rev-vdW-DF2 on r2SCAN+rVV10 geometries predicts that one CH4 molecule in OSG network (SiCOH) of composition Si22C22O33H66 with as many CH3 groups as silicon atoms (at one cell's lowest site, centred 2.81 Å from the nearest atom of the undisturbed glass, closest contact H to H 2.43 Å) (remark: not checked against measurements; the glass is a bond-switching model) has a solution energy (from the free gas, negative if bound) of -0.30 eV.
DFT-r2SCAN predicts that Hf0.5Zr0.5O2:Al,Ta (12.5 and 12.5 cat%, respectively) in the monoclinic P21/c phase (stress-free, one quasi-random Hf12Zr12Al4Ta4O64 cell) (remark: not checked against measurements) has an energy relative to the polar Pca21 phase of -55.9 meV per formula unit.
DFT-r2SCAN predicts that Sn_Rh at the (111) intrinsic stacking fault in Rh [No. 225] (remark: this method missed its lab check) has a change in the fault energy per 1% of sites (estimated for a dilute random solution) of -8.7 mJ/m².
DFT-HSE06 gives interstitial F in alpha-Al2O3 [R-3c] (in the lowest form on its migration path) (remark: a rival form or path lies close; not checked against measurements) a relaxation volume (charge +1, Fermi level at the valence band top) of 12.2 Å³ and a relaxation volume (charge +1, Fermi level at the conduction band bottom) of 20.4 Å³.
r2SCAN ΔSCF on r2SCAN+rVV10 geometries gives a Nb atom (bonded to 5 Cl, and to O of the surface) of intact adsorbed NbCl5 on hydroxylated α-cristobalite SiO2(101) (single silanols, 4.9 OH/nm²) (coverage 0.61 per nm²) (remark: not checked against measurements; less sure for a transition metal in a compound) a core-level Nb 3d5/2 binding-energy shift (relative to Nb bonded to 5 Cl in gaseous NbCl5) of -0.78 eV, an initial-state part of the Nb 3d5/2 shift (relative to Nb bonded to 5 Cl in gaseous NbCl5) of -0.02 eV and a final-state (screening) part of the Nb 3d5/2 shift (relative to Nb bonded to 5 Cl in gaseous NbCl5) of -0.76 eV.
RPBE predicts that Cl substituting for Si at the Σ11 (113)[1-10] symmetric tilt grain boundary in fluorite CoSi2 (one solute atom per 0.94 nm²) (remark: not checked against measurements; the fracture surfaces are metastable) has a Rice-Wang change in the work of separation per solute atom (negative if embrittling) (solute left where the cleavage finds it) of -3.18 eV.
RPBE//r2SCAN+rVV10 predicts that an inhibitor layer of N,N-dimethylaniline (bound by PhNMe2 → C8H10N* + ½ H2) on bare W(110) (1.48 nm² cell) (remark: r2SCAN+rVV10 missed its lab check on layers' densities and losses; its electronic state is in doubt) has a reaction energy per added molecule (from 2 to 2.7 per nm²) of 2.77 eV.
HSE06 on r2SCAN geometries predicts that a Zn atom (bonded to 4 O; 2.84 Å from the defect) at interstitial H (charge -1; as H on metal; nearest metals In at 1.8 Å, Zn at 2.0 Å, In at 2.2 Å, In at 2.7 Å and Zn at 2.8 Å) in am-InGaZnO4 (remark: such values missed their lab check; a learned potential made the glass; usually not the lowest form at this charge) has a quadrupole coupling C_Q of ⁶⁷Zn of 26.9 MHz.
rev-vdW-DF2//r2SCAN+rVV10 gives the etch step (*N)3Si(NH2) + HF(g) + H2O(g) → (*N)3SiF + H2O(g) + NH3(g) (HF replacing NH2, with H2O as the proton's relay) on amorphous Si3N4 with 4.3 NH2 and 4.3 NH per nm² (at the Si that starts bonded to N at 1.72, N at 1.75, N at 1.77 and N at 1.77 Å, whose 1.72 Å bond breaks, 1.16 nm² cell) (remark: r2SCAN+rVV10 missed its lab check on barriers; a barrierless path may exist; a higher saddle may lie on the way; its edge-sharing tetrahedra may be unusually reactive; one patch of a glass that a learned potential made; one site of one small amorphous model; the saddle covers only a later part of the step; the surface is metastable, as it has a lower form) an activation barrier (from the adsorbed state) of 0.94 eV, a transition-state energy (relative to the separated reactants) of -0.64 eV and an overall barrier (largest rise from any state to a later one, desorption included) of 0.94 eV.
r2SCAN+rVV10 predicts that a Ti atom (bonded to 4 N, and to O of the surface) of intact adsorbed Ti(NMe2)4 on O-covered Ir(111) (0.25 ML, fcc sites, 2×2) (coverage 0.98 per nm²) (remark: partly dissociated, with a bond stretched by over 18%) has a shortest bond length Ti-N of 1.92 Å, a longest bond length Ti-N of 2.34 Å, a bond length Ti-O (to the surface) of 2.05 Å and a height above the adsorbate-free surface's top heavy atom of 1.5 Å.
HSE06 on r2SCAN geometries predicts that an O atom (bonded to 3 In and 1 Zn at 2.00 to 2.27 Å) in amorphous In-Ga-Zn oxide (In:Ga:Zn = 3:1:2) (defect-free, quenched sample 1) (remark: such values missed their lab check; a learned potential made the glass) has a quadrupole coupling C_Q of ¹⁷O of -1.88 MHz.
ωB97M-V//ωB97X-D3(BJ) gives the gas-phase fragmentation C6F12O⁺ → CF3CFC(O)CF(CF3)2⁺ + F with rearrangement of the fragment ion (parent molecule: perfluoro(2-methyl-3-pentanone)) (remark: not checked against measurements) a dissociation energy at 0 K of 2.87 eV.
r2SCAN on r2SCAN+rVV10 geometries gives a surface Cu atom (bonded to 9 Cu, and to In of the adsorbate; level with the adsorbate-free surface's top heavy atom; one of 3 alike) beside intact adsorbed InMe3 on pristine copper (111) substrate (coverage 1.14 per nm²) (remark: at best metastable, as a reacted form is lower) a Bader charge of Cu (ground state) of -0.02 e and a Bader charge of Cu (with the core hole, counting its charge) of 0.48 e.
r2SCAN+rVV10 predicts that TaCl5/O-terminated TiN(111), the O filling every site of the would-be next N layer (coverage 1.08 per nm², intact) (remark: an idealized termination) has a deformation energy of the surface of 0.01 eV, a deformation energy of the adsorbate of 0.11 eV, an interaction energy of the deformed adsorbate and surface of -0.63 eV, a nonlocal dispersion term of the adsorption energy of -0.48 eV, a zero-point energy change on adsorption of 0.01 eV and a highest harmonic wavenumber of the adsorbate of 427 cm-1.
r2SCAN-D4/SMD//B3LYP-D4 with 12 explicit outer waters predicts that the aqueous equilibrium [Ru(H2O)6]²⁺ + C3H3N2⁻ ⇌ [Ru(C3H4N2)(OH)(H2O)4]⁺ + H2O (ligand, in any protonation state: pyrazole) (remark: the same calculation in ωB97M-V/SMD missed its lab check; the method's mean absolute error on like measurements is 1.9 log units; a structure keeps a stray imaginary mode) has a log10 of the binding constant at 25 °C of 17.4.
r2SCAN on HSE06 geometries gives interstitial Li (Li(i)) in monoclinic HfO2 (charge 0, spin 1/2, about C1 symmetry, nucleus: Li with 5 O at 1.82 to 2.11 Å and 2 Hf at 2.43 to 2.60 Å, part of the defect, 2.43 Å from the atom with the most spin) (remark: this charge is never the stable one) an isotropic ⁷Li hyperfine coupling a of -0.41 MHz, an axial ⁷Li hyperfine coupling b (A∥ = a + 2b) of 0.72 MHz, a quadrupole coupling eQVzz/h of ⁷Li of -0.28 MHz and a net spin on the atom (in its Voronoi cell) of 0.007 electrons.
RPBE//rev-vdW-DF2 predicts that MoCpN adsorbed on Mo(110) (remark: the same calculation in rev-vdW-DF2 missed its lab check) has a formation energy (against Mo(s), CH4(g), NH3(g) and H2(g)) of 5.44 eV.
r2SCAN+rVV10//rev-vdW-DF2 gives atomic Cl adsorbed on Hf/N-terminated HfN(100) (remark: the same calculation in rev-vdW-DF2 missed its lab check; the program warned about an electronic state) an adsorption energy (negative if bound) of -5.07 eV and a formation energy (against HCl(g) and H2(g)) of -2.81 eV.
r2SCAN-D4//ωB97X-D3(BJ) predicts that H atom loss from gaseous SiHClI2 to form SiClI2 (remark: not checked against measurements) has a bond dissociation energy at 0 K of 3.42 eV.
PBEsol (partly with r2SCAN force constants) + T-matrix and Boltzmann transport gives a Ga-on-C substitution (GaC) in 4H-CSi [No. 186] (4H polytype, hexagonal (h) C site, charge +2, 3 unpaired electrons, no free-carrier scattering, 1e20 defects/cm³, averaged over directions) (remark: the same calculation in r2SCAN missed its lab check on dopants that give free carriers; the defect's scattering is probably a little low; leaves out scattering by the defect's spin or reorientation; from a small supercell, whose images affect the defect strongly) a reduction of the lattice thermal conductivity at 300 K of 64 % and an added thermal resistivity at 300 K of 4.1 m K/kW.
r2SCAN+rVV10//rev-vdW-DF2 predicts that the reaction W(N(CH3)2)2* → W(N(CH3)2)* + N(CH3)2* on Si-terminated tetragonal WSi2(112) (remark: the same calculation in rev-vdW-DF2 missed its lab check) has an activation barrier from the adsorbed reactant of 0.50 eV.
DFT (LDA) predicts that lanthanum-doped Hf0.5Zr0.5O2 in the polar Pca2_1 phase, La on 6.25% of cation sites with compensating V_O on 1.56% of O sites (clamped to the polar phase's (111) plane at 0% biaxial strain, in its own lowest orientation, one quasi-random Hf15Zr15La2O63 cell) (remark: not checked against measurements) has an energy relative to the polar Pca21 film of 0.0 meV per formula unit.
r2SCAN on r2SCAN+rVV10 geometries predicts that a Si atom (in SiH3; bonded to 3 H, and to Si of the surface) of reacted SiH3(NEt2) (split into SiH3 (on Si) and C4H10N (on Si)) on bare Si(100), with buckled dimers (p(2×2)) (coverage 0.85 per nm²) (remark: other products may be lower) has a Bader charge of Si (ground state) of 1.94 e, a Bader charge of Si (with the core hole, counting its charge) of 0.84 e and an adsorbate's gain of Bader electrons with the core hole (which overstates the charge transfer) of 0.86.
r2SCAN+rVV10 gives P42/nmc tetragonal ZrO2 containing 3.12% calcium and 6.25% tantalum on the metal sites (stress-free, one quasi-random Zr29Ta2CaO64 cell) a mean Bader charge of Ta of 3.00 e, a mean Bader charge of Zr of 2.70 e, a mean Bader charge of Ca of 1.59 e and a mean Bader charge of O of -1.34 e.